First-principles data

| compound | space group | system | method | remark | result |
|---|---|---|---|---|---|
| Cd<sub>6</sub>ZnTe<sub>7</sub> | R3m | neutral O interstitial, 42-atom simulation cell, with respect to the elemental phases | vdW-DF2 | doubtful: it includes the strain energy of another functional's geometry | formation energy -0.67 eV |
| Zr<sub>3</sub>Ta<sub>2</sub>AlC<sub>2</sub> | P3m1 | neutral Ta vacancy (site 1 of 2), 32-atom supercell | r2SCAN+rVV10+SOC | - | density of states within about 0.4 eV of the Fermi level 0.534 states/eV per atom |
| ordered In<sub>0.5</sub>Ga<sub>0.5</sub>Se<sub>0.5</sub>Te<sub>0.5</sub> | P3m1 | neutral Ga on the In site (site 3 of 3), 36-atom supercell | r2SCAN+D3(BJ) | - | mean outward shift of the defect site's first shell of neighbours -0.158 Å; largest shift of a host atom 0.164 Å |
| vanadium(IV) oxide | P-1 | - | r2SCAN meta-GGA | - | net magnetic moment 0.33 μB per atom |